First-principles data

Ti3Ta3Al2C4 (space group P-3m1), Nb substituting for Ta (6-fold site), 1 in 12; PBEsol; near-Fermi-level density of states (DOS, window half-width ≈ 0.4 eV) 0.308 states/eV per atom
niobium nickel silicide (NbNiSi) (space group F-43m); PBE (remark: doubtful); near-Fermi-level density of states (DOS, window half-width ≈ 0.4 eV) 0.854 states/eV per atom
ZrVC2 (space group P4/mmm), N substituting for C (next to 4 V and 2 Zr), 1 in 16; PBE; near-Fermi-level density of states (DOS, window half-width ≈ 0.4 eV) 0.399 states/eV per atom
TaSi2 (space group P3212), neutral Ta vacancy, 27-atom cell; PBE; near-Fermi-level density of states (DOS, window half-width ≈ 0.4 eV) 0.298 states/eV per atom
Nb4AsP3 (space group C2), Si substituting for P (site 1 of 2), 8.33% Si; r2SCAN (remark: doubtful: the average over energy may be far from the value at the Fermi level itself, and can even change the other way); near-Fermi-level density of states (DOS, window half-width ≈ 0.4 eV) 0.278 states/eV per atom
AgCuAs₂S₂ (space group Pmn2₁); PBE; near-Fermi-level density of states (DOS, window half-width ≈ 0.4 eV) 0.095 states/eV per atom
Hf2ZrScSi2Ge2 (space group Pm); LDA; near-Fermi-level density of states (DOS, window half-width ≈ 0.4 eV) 0.393 states/eV per atom
ordered Si<sub>1.5</sub>Ge<sub>0.5</sub>C (space group Imm2), carbon-site nitrogen, doped with 10% nitrogen; PBE; near-Fermi-level density of states (DOS, window half-width ≈ 0.4 eV) 0.100 states/eV per atom
CrSi2-type NbGe<sub>2</sub>; rSCAN; near-Fermi-level density of states (DOS, window half-width ≈ 0.4 eV) 0.347 states/eV per atom
lanthanum aluminum germanide (LaAlGe) (space group I4<sub>1</sub>md), neutral aluminum on the germanium site, 30-atom simulation cell; PBE; near-Fermi-level density of states (DOS, window half-width ≈ 0.4 eV) 0.316 states/eV per atom
titanium vanadium aluminum carbide (TiV<sub>3</sub>Al<sub>2</sub>C<sub>2</sub>) (space group P3m1), neutral aluminum on the titanium site, 32-atom simulation cell; revPBE; near-Fermi-level density of states (DOS, window half-width ≈ 0.4 eV) 0.495 states/eV per atom
tin germanide (SnGe<sub>2</sub>) (space group P3m1); LDA+SOC; near-Fermi-level density of states (DOS, window half-width ≈ 0.4 eV) 0.093 states/eV per atom
Re3Al (space group Cmcm), Ga substituting for Al, 1 in 6; WC; near-Fermi-level density of states (DOS, window half-width ≈ 0.4 eV) 0.645 states/eV per atom
intermetallic ZnAg<sub>3</sub> (space group P6<sub>3</sub>/mmc), zinc-site copper, doped with 25% copper; PBEsol; near-Fermi-level density of states (DOS, window half-width ≈ 0.4 eV) 0.286 states/eV per atom
intermetallic Ta<sub>3</sub>V (space group Fm-3m); PBE; near-Fermi-level density of states (DOS, window half-width ≈ 0.4 eV) 1.401 states/eV per atom
MoVSSe₃ (space group P3m1), at a (0001) biaxial strain of -1%; LDA; near-Fermi-level density of states (DOS, window half-width ≈ 0.4 eV) 0.461 states/eV per atom; largest local spin magnetic moment μ<sub>spin</sub> 0.001 μB; near-E<sub>F</sub> spin polarization -14.21 %
TaWS4 (space group P-6m2), Sb substituting for Ta, 1 in 4; PBEsol (remark: doubtful); near-Fermi-level density of states (DOS, window half-width ≈ 0.4 eV) 0.217 states/eV per atom
β-FeB (space group Pnma), neutral iron vacancy, 32-atom simulation cell; PBE; near-Fermi-level density of states (DOS, window half-width ≈ 0.4 eV) 0.729 states/eV per atom; near-E<sub>F</sub> spin polarization -54.87 %; net spin magnetic moment per cell 16.78 μB; largest local spin magnetic moment μ<sub>spin</sub> 1.502 μB
NbMoS4 (space group P-6m2), W substituting for Nb, under +3% of biaxial strain in the (0001) plane, 1 in 4; revPBE; near-Fermi-level density of states (DOS, window half-width ≈ 0.4 eV) 0.303 states/eV per atom
ordered GeS<sub>1.4</sub>Se<sub>0.6</sub> (space group P3m1); PBE+D3(BJ); near-Fermi-level density of states (DOS, window half-width ≈ 0.4 eV) 0.159 states/eV per atom
WMo<sub>3</sub>STe<sub>7</sub> (space group Pm), neutral molybdenum vacancy (site 2 of 3), 48-atom simulation cell; PBE+D3(BJ); near-Fermi-level density of states (DOS, window half-width ≈ 0.4 eV) 0.387 states/eV per atom
Nb<sub>3</sub>AlCN<sub>3</sub> (space group Pmm2); LDA (VWN); near-Fermi-level density of states (DOS, window half-width ≈ 0.4 eV) 0.336 states/eV per atom
Ta2Nb2AsP3 (space group C2), Hf substituting for Nb (site 1 of 2), 25% Hf; optB86b-vdW (remark: doubtful); near-Fermi-level density of states (DOS, window half-width ≈ 0.4 eV) 0.315 states/eV per atom
TiPt3 (space group Cmmm), Zr substituting for Ti, under -0.5% of biaxial strain in the (110) plane, 12.5% Zr; PBEsol; near-Fermi-level density of states (DOS, window half-width ≈ 0.4 eV) 0.515 states/eV per atom